Calculated properties

(001)-oriented rock-salt MgO/CaO superlattice, 3:1 cation layers per repeat, no external stress
functional: HSE06 on r²SCAN+rVV10 geometries
remark: not checked against measurements
energy relative to 0.75 rock-salt MgO + 0.25 rock-salt CaO: 232.0 meV per formula unit